Simulation summary

formula; space group; system; functional; result
Mg2Si2PSbAs2; #5; biaxially strained by +1.5% in the (001) plane; DFT-HSE06; calculated smallest direct gap 1.598 eV
TlCdFBr2; #11; -; vdW-DF-cx; electron effective mass 0.53 electron masses